Within r²SCAN, an O atom (bonded to 1 In and 3 Zn; 3.94 Å from the defect) at interstitial H (charge +1; as a hydroxyl; nearest metals Zn at 2.3 Å, In at 2.3 Å, Zn at 2.4 Å, Ga at 2.7 Å and Zn at 3.0 Å) in amorphous mixed oxide of indium, gallium and zinc in the atomic proportions 2:1:3 (remark: such values missed their lab check; a learned potential made the glass) is found to have a ¹⁷O quadrupole coupling C_Q (eQV_zz/h) of -3.03 MHz and an electric-field-gradient (EFG) asymmetry η of 0.65. An O atom (bonded to 2 Si at 1.59 Å with an angle of 174°; 3.2 Å from the defect's centre; 2.2 Å into the amorphous SiO2 from the interface) at a Si dangling bond (backed by three C) with added F (charge 0; 0.2 Å into the 4H-SiC from the interface) in a stack of heterostructure of SiO<sub>2</sub> on 4H-SiC with (11-20) substrate orientation was studied in HSE06 ΔSCF (remark: atoms' shifts narrowly missed their lab check; one small model of the interface), where its O 1s binding energy shift relative to the average inside the defect-free amorphous SiO<sub>2</sub> equals -0.44 eV. Within r2SCAN ΔSCF on r2SCAN+rVV10 geometries, an O atom (in CH3O3S; bonded to S, and to Zr of the surface; one of 2 alike) of reacted MeSO3H (split into CH3O3S (on Zr) and H (on O)) on (-111)-oriented monoclinic ZrO<sub>2</sub> after surface hydroxylation (4.5 × 10¹⁴ OH/cm² in bridging sites) (θ = 0.75 nm⁻²) (remark: its lab check passed, but had no case like this; other products may be lower) is found to have an O 1s BE (vs. E<sub>vac</sub> of the adsorbate-free surface, one-point calibration to experiment) of 537.16 eV, an oxygen 1s core-electron binding energy shift (ΔCEBE) from the same level in the substrate of 2.50 eV, an initial-state component of the O 1s binding energy shift with respect to the substrate line of 1.28 eV and a final-state (screening) contribution to the O 1s binding energy shift from the substrate line of 1.22 eV. TiO<sub>2</sub>:Sn (rutile, 1 Sn_Ti in 8 f.u.) (single-domain (110)-oriented film, pseudomorphic on SnO<sub>2</sub>, Cm symmetry, axes of the ideal rutile cell with a ≤ b, at 0 K and constant strain) was studied in r2SCAN+rVV10 with PBEsol's Born charges and ε∞ (remark: this method missed its lab check; the cell is polar, so this may be a frozen ferroelectric's response; undoped rutile TiO2 comes out much too soft), where its orientationally averaged static dielectric constant equals 68.9, its static k value in the film thickness direction equals 74.9, its a-axis static dielectric constant equals 62.8, its static dielectric constant along b equals 62.8 and its static dielectric constant along c equals 81.1. aqueous [Ga(CHN4)(H2O)5]²⁺ (octahedral, singlet, ligand bound by 1 ring N; ligand, in any protonation state: tetrazolate) was studied in B3LYP-D4/C-PCM with no outer waters, where its highest harmonic vibrational frequency equals 3791 1/cm. Within HSEsol, a defect pair of the In vacancy and a Sn dopant on an In site (VIn–SnIn) in monoclinic IGZO in P2/m (chemically ordered cations, lowest-energy relaxed structure in each charge state) (remark: the supercell may bias an open shell's anisotropy; not checked against measurements) is found to have a lowest principal value of the force dipole tensor at defect charge q = -1, Fermi level at the top of the valence band (positive when it dilates the crystal) of -4.2 eV, an elastic dipole tensor, middle principal component, q = -1, E<sub>F</sub> at VBM, positive if the defect expands the lattice of -1.6 eV and a P<sub>max</sub>(q = -1, E<sub>F</sub> = E<sub>VBM</sub>), largest eigenvalue of the elastic dipole tensor (positive = expansion) of 1.9 eV. an isolated pair of neutral Ne and Ru atoms (lowest electronic state found, relative to the separate atoms) was studied in scalar-relativistic LDA (remark: not checked against measurements), where its pair potential V(r) at r = 1.8 Å equals 1.795 eV, its pair potential V(r) at r = 2 Å equals 0.842 eV, its pair potential V(r) at r = 2.2 Å equals 0.332 eV, its pair potential V(r) at r = 2.4 Å equals 0.116 eV, its pair potential V(r) at r = 2.6 Å equals 0.022 eV and its pair potential V(r) at r = 2.8 Å equals -0.018 eV. An O atom (bonded to 4 In; 3.52 Å from the defect) at an O vacancy holding one H (charge +1; as H on metal; the missing O was bonded to 3 In; nearest metals In at 2.0 Å, In at 2.1 Å, In at 2.2 Å, In at 3.7 Å and In at 3.7 Å) in amorphous indium-gallium oxide (3:1 In:Ga) was studied in LAK on r2SCAN geometries (remark: such values missed their lab check; a learned potential made the glass; the sign means little, as η is near 1), where its ¹⁷O quadrupole coupling C_Q (eQV_zz/h) equals 2.53 MHz. one K atom on free-standing graphene with a divacancy whose 4 rim atoms are replaced by O (where it lands) was studied in r2SCAN+rVV10 (remark: the spin state depends on the k-mesh), where its Hirshfeld atomic spin moment, K equals 0.00 Bohr magnetons and its total spin magnetic moment equals 0 Bohr magnetons. Within PBEsol ΔSCF on r2SCAN+rVV10 geometries, a C atom (bonded to 3 H and Si; one of 3 alike) of gaseous chlorotrimethylsilane (SiMe3Cl) (molecule in isolation) is found to have an E<sub>B</sub>(C 1s) (E<sub>vac</sub> = 0, calibrated to one experimental line) of 290.20 eV and a C 1s BE shift from C with 4 bonded H neighbors in CH<sub>4</sub> vapor of -0.64 eV. Within r2SCAN with HSE06 band edges, Si in an interstitial position (Si<sub>i</sub>) in zinc blende aluminium phosphide (best-case growth conditions for incorporation, μ_Si = 0 eV with the elemental standard state as zero) (remark: a lower state may be missing; the guest may have taken a host atom's site; an unsure finite-size correction; not checked against measurements) is found to have a defect formation energy at the valence band maximum (q = +4) of 0.41 eV. Within HSE06 ΔSCF on r2SCAN+rVV10 geometries, an Al atom (in CH3Al; bonded to C, and to 3 O of the surface) of reacted AlMe3 (split into CH3Al (on O) and 2 × CH3 (on Al)) on clean (0001)-oriented α-Al<sub>2</sub>O<sub>3</sub> surface (θ = 0.73 nm⁻²) (remark: not checked against measurements; other products may be lower) is found to have an Al 2p3/2 BE shift from Al bound to 3 C in gas-phase TMA of -0.50 eV. an adlayer of dmap on Si-terminated NiSi2(111) (1.54 nm² cell, dmap: 1-dimethylamino-2-propoxide) was studied in rev-vdW-DF2, where its work function at a coverage of 2.6 per nm² equals 3.31 eV, its mean Bader partial charge summed over each adsorbate, at 2.6 adsorbates per square nanometer equals -0.83 e, its work function at a coverage of 3.3 per nm² equals 3.22 eV, its mean Bader partial charge summed over each adsorbate, at 3.3 adsorbates per square nanometer equals -0.83 e, its work function at a coverage of 3.9 per nm² equals 3.46 eV and its mean Bader partial charge summed over each adsorbate, at 3.9 adsorbates per square nanometer equals -0.82 e. Within ωB97X-D3(BJ), gaseous SnHCl2 (name: dichlorohydridotin) is found to have a vibrational zero-point energy of 0.231 eV. Within r2SCAN+rVV10, the reaction SnH3* → SnH* + H2(g) (elimination from an adsorbed fragment; the group's H leaves with one of its own H atoms) at two bonded surface atoms (Ge-SnH3 and Ge-H) on H-terminated Ge(110) except at the reaction site (1.36 nm² simulation cell) (remark: not checked against measurements; the surface rearranged as it relaxed) is found to have a ΔE to the non-interacting products (reaction energy) of 0.48 eV, a reaction energy to the adsorbed products, before desorption of 0.40 eV and an energy of desorption of the gaseous product of 0.07 eV. Within r²SCAN, monoclinic (P21/c) ZrO2 with La on 6.25% of the cation sites and compensating vacancies on 1.56% of the O sites (clamped to the polar phase's (001) plane at -2% biaxial strain, in its own lowest orientation, one quasi-random Zr30La2O63 cell) (remark: not checked against measurements) is found to have a shortest edge length of the pseudo-cubic unit cell of 4.997 Å, an intermediate pseudo-cubic cell parameter of 5.211 Å and a long-axis lattice parameter of the pseudocubic cell of 5.409 Å. An O atom (bonded to C, and to 2 Mo of the surface) of intact adsorbed CF3COOH on clean Mo(110) (θ = 0.89 nm⁻²) was studied in r2SCAN on r2SCAN+rVV10 geometries, where its net Bader charge of the oxygen atom in the ground state equals -1.16 e, its QTAIM charge of O in the presence of the core hole, including the hole's charge equals -0.75 e and its adsorbate Bader electron gain in the core-hole state (overstates charge transfer) equals 0.57. the reaction Al(CH3CH(CH2)CH3)3* → Al(CH3CH(CH2)CH3)2* + CH3CH(CH2)CH3* on Al-terminated Al3Ti(110) was studied in rev-vdW-DF2 (remark: this method puts whole depositions too far uphill), where its ΔE of reaction with adsorbates at infinite separation equals -0.36 eV. Within HSE06 on r2SCAN geometries, an O atom (bonded to 3 In and 1 Ga; to 2 In and 1 Ga without the defect; 3.22 Å from the defect) at an O vacancy (charge 0; the missing O was bonded to 3 In and 1 Ga; nearest metals In at 1.7 Å, Ga at 1.7 Å, In at 2.6 Å, In at 2.8 Å and In at 3.5 Å) in amorphous mixed oxide of indium, gallium and zinc in the atomic proportions 3:1:1 (remark: such values missed their lab check; a learned potential made the glass) is found to have a ¹⁷O quadrupole coupling C_Q (eQV_zz/h) of -3.11 MHz. a vacancy of Al at the 180° domain wall on (10-10) in wurtzite AlN (the zigzag inversion boundary IDB*, charge -3, one defect per 93 Å² of wall) was studied in PBEsol on r2SCAN+rVV10 geometries (remark: not checked against measurements; uncorrected for its images' field, which can attract the wall), where its trapping energy of the defect at the domain wall, positive if attractive equals 0.630 eV and its abs(ΔE) between the two domains equals 0.000 eV. Within B3LYP-D4/C-PCM with no outer waters, aqueous [Cr(C3H4N2)(H2O)5]³⁺ (octahedral, quartet, ligand bound by 1 ring N, protonated at ring N; ligand, in any protonation state: pyrazole) is found to have a highest harmonic vibrational frequency of 3787 1/cm. The reaction [CH3O]* + Mo(PhEt)2 → [CH3O]Mo(PhEt)* + PhEt (Mo(PhEt)2 = bis(ethylbenzene)molybdenum) at a full inhibitor layer of trimethoxy(propyl)silane (bound by Si(nPr)(OMe)3 → SiC5H13O2* + CH3O*; 1.7 per nm²), less one molecule per cell, on bare TiN(100) slab (1.78 nm² periodic slab model) was studied in rev-vdW-DF2//r2SCAN+rVV10 (remark: not checked against measurements; its electronic state is in doubt), where its reaction energy with the products still adsorbed, referenced to the separated reactants equals -1.22 eV and its reaction energy between isolated reactants and isolated products equals -0.62 eV. Within RPBE, an In dopant on a Cu site (InCu) in khatyrkite (copper dialuminide) (remark: not checked against measurements) is found to have a trace of the relaxation volume tensor of 18.8 Å³, a dE_f/dε for biaxial strain in the (001) plane, tension positive of -112 meV/% and a slope of defect formation energy vs. axial tensile strain, uniaxial stress in the [100] direction of -36 meV/%. Within ωB97M(2)//PBE0-D3(BJ), the gas-phase reaction TiEtCl3 → TiHCl3 + C2H4 (remark: not checked against measurements; the saddle lies below the separated products) is found to have a ΔH‡_298K for a single step of 140.2 kJ mol⁻¹.